First-principles data

When the Br1 Cl1 Ti1 (100) surface (P4/nmm) (6.9 Å film) is calculated with GGA-PBE, the surface energy is 0.18 J/m2.

We ran GGA-PBEsol on tin incorporated on the antimony sublattice (Sn_Sb) (next to 6 Sb) in Bi1 Sb3 (R3m) (1 in 21) and found that its lattice constant a is 4.355 Å, its lattice constant c is 22.74 Å, its mean distance from the doped site to its 6 nearest neighbours is 3.098 Å and its change in volume per atom is -0.014 %.

We ran GGA-PBE on Cs4Au7Sn2 (R-3m) and found that its density of states within about 0.4 eV of the Fermi level is 0.258 states/eV per atom.

We ran GGA-PBE on a nanosheet of Hf1 Se6 Sn1 Zr1 (P312) (1 layer) and found that its ionization energy is 5.73 eV.

We ran GGA-PBEsol on Al1 In1 O3 (C2/m) and found that its volume is 11.9 Å³/atom.

When germanium incorporated on the antimony sublattice (Ge_Sb) (5-fold site) in La1 Pd2 Sb2 (P4/nmm) (6.25% Ge) is calculated with WC, the density of states within about 0.4 eV of the Fermi level is 0.420 states/eV per atom.

When ordered CdTe0.5Se0.5 (P-4m2) is calculated with DFT-LDA (remark: doubtful: it includes the strain energy of another functional's geometry), the energy of mixing from CdTe and CdSe in the F-43m structure is 14.48 meV/atom.

We ran GGA-PBE on zirconium incorporated on the tungsten sublattice (Zr_W) (next to 6 Ge and 4 Si) in Ge1 Si1 W1 (Pmmn) (1 in 8) and found that its lattice constant a is 3.300 Å, its lattice constant b is 8.150 Å, its lattice constant c is 6.640 Å, its mean distance from the doped site to its 10 nearest neighbours is 2.761 Å and its change in volume per atom is 2.303 %.

We ran PET-OMAD-S+D3(BJ) (machine-learned potential) on As1 Cd1 Se3 (R-3) and found that its shear modulus (Hill average) is 19.18 GPa, its Young's modulus (Hill average) is 31.29 GPa, its elastic constant C11 is 48.75 GPa, its elastic constant C12 is -12.22 GPa, its elastic constant C13 is -6.29 GPa and its elastic constant C33 is 23.95 GPa.

When Co1 Fe2 Ni2 (I4/mmm) is calculated with EAM (force field), the lowest optical phonon at the zone centre (negative if imaginary) is 123.8 cm⁻¹.

When a nanosheet of Bi1 Sb1 Se1 Te2 (R3m) (3 layers) is calculated with HSE06@PBE, the calculated smallest direct gap is 0.498 eV.

When a neutral vacant germanium site (Va_Ge) in Ge1 Pd1 Pt3 Si3 (Pm) (32-atom cell, from the pure elements) is calculated with GGA-PBEsol, the formation energy is 0.89 eV.

When a neutral vacant zirconium site (Va_Zr) in ordered Zr0.5Ti0.5O2 (P2/c) (36-atom cell) is calculated with GGA-PBE, the net spin moment of the cell is 0.000 μB and the largest spin moment on one atom is 0.000 μB.

We ran MACE-MPA-0 (machine-learned potential) on neutral chromium on the niobium site (Cr_Nb) in Cr1 Nb1 P2 W2 (P4mm) (24-atom cell, from the pure elements) and found that its formation energy is 0.89 eV.

When the ordered TaAs0.5P0.5 (100) surface (Imm2) (8.4 Å film) is calculated with GGA-PBE, the surface energy is 2.40 J/m2.

When the ordered AlP0.2As0.8 (11-20) surface (R3m) (4.0 Å film) is calculated with HSE, the calculated smallest direct gap is 2.868 eV.